Computed values

1. ordered Ga0.2Al0.8P0.6As0.4 (Cm), neutral As interstitial (As_{i}), 30-atom host supercell: SCAN (remark: doubtful) total magnetic moment per cell 0.998 μB, maximum local spin moment 0.151 μB
2. ZrGe5N8 (R-3m), neutral N interstitial, 28-atom cell: DFT-LDA (remark: doubtful) total magnetic moment per cell 0.249 μB, maximum local spin moment 0.055 μB
3. MgZnSe2 (P3m1), neutral Mg interstitial, 36-atom cell: DFT (PBE) (remark: doubtful) total magnetic moment per cell 0.002 μB
4. ordered InSe0.5S0.5, neutral In-site vacancy (VIn) (next to 1 In and 3 S) in a sheet, 36-atom host supercell: DFT (r2SCAN) total magnetic moment per cell 1 μB, maximum local spin moment 0.120 μB
5. LuScTa2O8 (P2), W substituting for Ta (site 1 of 2), 1 in 4: DFT (PBEsol) total magnetic moment per cell 1 μB, maximum local spin moment 0.658 μB
6. ordered Ge1.5Si1.5N4 (R3), neutral Si-site vacancy (VSi), 28-atom host supercell: DFT (r2SCAN) total magnetic moment per cell 4 μB, maximum local spin moment 0.557 μB
7. Na3AsSe3 (P2_13), I at the Se position (ISe), 1/12 substitution: DFT-LDA total magnetic moment per cell 1 μB, maximum local spin moment 0.237 μB
8. LaAlH6 (R-3m), neutral La-site vacancy (VLa), 64-atom host supercell: DFT (PBEsol) (remark: doubtful: the moment doesn't fit the electron count, so bands are partly filled on this k-mesh) total magnetic moment per cell 1.507 μB, maximum local spin moment 0.025 μB
9. ordered W0.25Mo0.75S1.25Se0.75 (Pm), Bi at the Se position (BiSe) (next to 3 Mo), 1/6 substitution: HSEsol (remark: doubtful) total magnetic moment per cell 0.500 μB, maximum local spin moment 0.097 μB
10. ordered Hf0.5Ti0.5O2 (P2_12_12), Ta at the Hf position (TaHf), 1/4 substitution: DFT (r2SCAN) total magnetic moment per cell 1 μB, maximum local spin moment 0.323 μB
11. LiGaSSe (Pmn21), As substituting for Se, 25% As: DFT-LDA (remark: doubtful) total magnetic moment per cell 0.500 μB, maximum local spin moment 0.127 μB
12. ordered MgSn0.5Ge0.5O3 (R3), neutral Sn-site vacancy (VSn), 40-atom host supercell: DFT (r2SCAN) total magnetic moment per cell 4 μB, maximum local spin moment 0.622 μB
13. ordered ScTa0.5Nb0.5O4 (P2), neutral Sc-site vacancy (VSc) (site 2 of 2), 24-atom host supercell: r²SCAN+D3(BJ) total magnetic moment per cell 3 μB, maximum local spin moment 0.903 μB
14. Pb3ZrTi2O9 (P4mm), Ga at the Pb position (GaPb) (site 2 of 3), 1/6 substitution: DFT-LDA (remark: doubtful) total magnetic moment per cell 0.365 μB, maximum local spin moment 0.241 μB
15. CdMnTe2 (Cm), neutral Te-site vacancy (VTe) (next to 1 Cd and 3 Mn), 32-atom host supercell: DFT (r2SCAN) total magnetic moment per cell 0.000 μB, maximum local spin moment 4.401 μB
16. BiSb3Te6, Cl at the Te position (ClTe) (site 2 of 6) in a sheet, 1/12 substitution: DFT (r2SCAN) (remark: doubtful) total magnetic moment per cell 0.179 μB, maximum local spin moment 0.015 μB
17. ordered In0.5Ga0.5Te, Cd at the Ga position (CdGa) in a sheet, 1/9 substitution: DFT (PBE) (remark: doubtful) total magnetic moment per cell 0.500 μB, maximum local spin moment 0.042 μB
18. ordered Sc0.25In0.25Al0.5N (I-4), Cd at the Al position (CdAl) (site 1 of 2), -1% equibiaxial strain parallel to (001), Cd doping level 25%: DFT-LDA total magnetic moment per cell 0.991 μB, maximum local spin moment 0.229 μB
19. alpha-Al2O3 (R-3c), neutral Al vacancy, 40-atom cell: DFT (PBE) total magnetic moment per cell 3 μB, maximum local spin moment 0.372 μB
20. Mo3VS8 (P-6m2), Br at the S position (Br_{S}) (site 2 of 4), 12.5% Br doping: DFT-LDA total magnetic moment per cell 0.000 μB, maximum local spin moment 0.001 μB
21. alpha-CsCl (Pm-3m), neutral Cl vacancy, 32-atom cell: DFT (r2SCAN) total magnetic moment per cell 1 μB, maximum local spin moment 0.008 μB
22. molybdenite (molybdenum disulfide) (P6_3/mmc), Fe at the Mo position (FeMo), +2.4% (0001) epitaxial strain, dopant fraction 1/8: PBE+D3(BJ) total magnetic moment per cell 2.006 μB, maximum local spin moment 1.835 μB
23. titanium dioxide (P6_222), Yb at the Ti position (YbTi), 1/9 substitution: DFT (r2SCAN) total magnetic moment per cell 2 μB, maximum local spin moment 1.087 μB
24. lutetium niobate (P2/c), neutral Nb-site vacancy (VNb), 24-atom host supercell: WC total magnetic moment per cell 5 μB, maximum local spin moment 1.092 μB
25. Hf2N2O (C2/m), neutral Hf-site vacancy (VHf) (next to 4 N and 3 O), 30-atom host supercell: DFT (PBE) total magnetic moment per cell 2 μB, maximum local spin moment 0.624 μB
26. Sc4InAlN6 (Cm), neutral Sc vacancy (site 3 of 4), 36-atom cell: DFT (PBEsol) (remark: doubtful) total magnetic moment per cell 0.474 μB, maximum local spin moment 0.047 μB
27. Al6P5As (P3m1), neutral Al-site vacancy (VAl) (site 3 of 6), 48-atom host supercell: DFT (PBEsol) (remark: doubtful: the moment doesn't fit the electron count, so bands are partly filled on this k-mesh) total magnetic moment per cell 1.212 μB, maximum local spin moment 0.225 μB
28. wurtzite AlP (P63mc), neutral Al-on-P antisite, 36-atom cell: B3LYP total magnetic moment per cell 2 μB, maximum local spin moment 0.181 μB
29. lacunar spinel Mo4GaS8 (F-43m), W at the Mo position (WMo), 1/8 substitution: vdW-DF total magnetic moment per cell 1.75 μB, maximum local spin moment 0.219 μB
30. alpha-quartz silica (P3_121), Ga at the Si position (GaSi), 1/9 substitution: DFT (PBE) total magnetic moment per cell 1 μB, maximum local spin moment 0.152 μB
31. ordered Sc0.8Al0.2N (R-3m), C at the N position (CN) (site 3 of 3), 1/20 substitution: DFT (PBEsol) (remark: doubtful) total magnetic moment per cell 0.083 μB, maximum local spin moment 0.030 μB
32. cubic diamond (carbon), substitutional B dopant (BC), 1/32 substitution: mBJ (remark: doubtful) total magnetic moment per cell 0.339 μB, maximum local spin moment 0.030 μB